* CO adsorbed on Al/Co-terminated CoAl(110) precovered with 6.6 O per nm², 0.91 nm² cell: RPBE//rev-vdW-DF2 (remark: the same calculation in rev-vdW-DF2 missed its lab check on clean surfaces; the program warned about an electronic state) adsorption energy E$_{ads}$ (negative = bound) -1.86 eV, coverage-induced change in adsorption energy from the clean surface (positive if weaker) 0.04 eV
* SiH2I2 adsorbed on Si-terminated C54-TiSi2(111) precovered with 3.9 (Cp) per nm², 1.82 nm² cell: rev-vdW-DF2 (remark: this method missed its lab check on clean surfaces; an adsorbed state may be short-lived; it may split as it lands; the layer has a lower arrangement that the search missed) adsorption energy E$_{ads}$ (negative = bound) -0.48 eV
* Al(CH$_{3}$)ClI on η2-CuAl(001) with mixed Al/Cu termination (cell axes ordered b < c < a): optB88-vdW//rev-vdW-DF2 (remark: the same calculation in rev-vdW-DF2 missed its lab check) adsorption energy E$_{ads}$ (negative = bound) -2.21 eV, formation energy w.r.t. Al(s) + CH$_{4}$(g) + HCl(g) + HI(g) + H$_{2}$(g) -3.85 eV
* AlH3(N(CH3)3) adsorbed on Al-terminated D023-ZrAl3(110): rev-vdW-DF2 (remark: this method missed its lab check; some starts fell apart, so it may be short-lived) adsorption energy E$_{ads}$ (negative = bound) -1.72 eV, ΔE$_{form}$ (ref. Al(s), CH$_{4}$(g), NH$_{3}$(g), H$_{2}$(g)) 0.88 eV
* BF3 adsorbed on Ir(100): optB88-vdW//rev-vdW-DF2 (remark: the same calculation in rev-vdW-DF2 missed its lab check) adsorption energy E$_{ads}$ (negative = bound) -0.26 eV, formation energy E$_{f}$ with respect to gaseous HF, BH$_{3}$ and H$_{2}$ -4.49 eV
* CH3 adsorbed on Al/Sc-terminated Al3Sc(111) precovered with 4.3 N(CH3)2 per nm², 1.16 nm² cell: r2SCAN+rVV10//rev-vdW-DF2 (remark: the same calculation in rev-vdW-DF2 missed its lab check on clean surfaces) adsorption energy E$_{ads}$ (negative = bound) -1.62 eV, coverage-induced change in adsorption energy from the clean surface (positive if weaker) 0.45 eV
* B$_{2}$H$_{6}$ on GaN(0001) terminated by a 3:1 mix of NH$_{2}$ and NH$_{3}$ on the top Ga atoms, coverage 0.95 per nm², intact: rev-vdW-DF2//r2SCAN+rVV10 (remark: not checked against measurements; the slab has an unscreened polarization field) adsorption energy (negative if bound) -0.23 eV
* SiH$_{2}$I$_{2}$(ads) on (Co,Si)-terminated CoSi(100) with CH$_{2}$CHCH$_{2}$(ads) already present at 3.4 nm⁻², 1.17 nm² cell: optB88-vdW//rev-vdW-DF2 (remark: the same calculation in rev-vdW-DF2 missed its lab check on clean surfaces; the layer rearranges into a higher form than its reference, and a lower one may exist; it may split as it lands) adsorption energy E$_{ads}$ (negative = bound) -1.43 eV
* octafluorocyclobutane adsorbed on hydroxylated wurtzite ZnO(0001), with 5.6 bridging OH per nm², coverage 0.92 per nm², intact: RPBE-D3//r2SCAN+rVV10 (remark: not checked against measurements; the slab has an unscreened polarization field) adsorption energy (negative if bound) -0.27 eV
* Rh(MeCp)(chd) adsorbed on Rh(111) precovered with 7.6 O per nm², 1.57 nm² cell, chd: 1,3-cyclohexadiene: RPBE//rev-vdW-DF2 (remark: the same calculation in rev-vdW-DF2 missed its lab check on clean surfaces; includes a transfer of charge that depends on the cell, and is probably overstated; the layer has a lower arrangement that the search missed; the search may have missed a lower arrangement of the layer) adsorption energy E$_{ads}$ (negative = bound) 0.09 eV
* NiCp(NO) adsorbed on Ni/Si-terminated NiSi(111) precovered with 5.2 CH3 per nm², 1.16 nm² cell: r2SCAN+rVV10//rev-vdW-DF2 (remark: the same calculation in rev-vdW-DF2 missed its lab check on clean surfaces; the layer rearranges into a higher form than its reference, and a lower one may exist; an adsorbed state may be short-lived) adsorption energy E$_{ads}$ (negative = bound) -1.18 eV, coverage-induced change in adsorption energy from the clean surface (positive if weaker) 2.09 eV
* dicobalt hexacarbonyl tert-butylacetylene adsorbed on Si0.5Ge0.5(100), with OH on each dimer's Si and H on its Ge, on alternate sides of the row, coverage 0.41 per nm², intact: ωB97M-V//r2SCAN+rVV10 (remark: not checked against measurements; one random arrangement of the alloy) adsorption energy (negative if bound) -0.85 eV